First-principles data

## trigonal InScN2 (space group #156), (11-20)-oriented surface, 5.3 Å thick
PET-MAD-S 1.6 (machine-learned potential) results
E_surf: 1.7 J m-2

## trigonal Nb2TaC3 (space group #164), (10-10)-oriented surface, 5.4 Å thick
DFT (PBEsol) results
E_surf: 3.5 J m-2

## Cd8S5Se3 (space group P3m1), Cl substituting for S (site 3 of 5), 1 in 15
DFT (r2SCAN) results
substitution energy E_sub: 0.6 eV

## triclinic MgGe2O5 (space group #2)
DFT (r2SCAN) results
ΔH_f: -2.2 eV/atom

## tetragonal Be2SeS (space group #115)
PBE+D3(BJ) results
remark: doubtful: it includes the strain energy of another functional's geometry
enthalpy of mixing ΔH_mix from the F-43m end members BeSe and BeS: 13.46 meV/atom

## In2AlP3 (space group Imm2), (010) surface, 12.2 Å film
PET-OMAD-S (machine-learned potential) results
E_surf: 0.7 J m-2

## cubic CoVSi (space group #216), zinc incorporated on the silicon sublattice, 1 of 8 replaced
DFT (PBE) results
substitution energy E_sub: 2.9 eV

## zinc-blende GaN (space group F-43m), (110) surface, 8.0 Å film
PBE+D3(BJ) results
electron affinity (EA): 4.3 eV
experiment: GaN (P63mc): electron affinity = 4.1 eV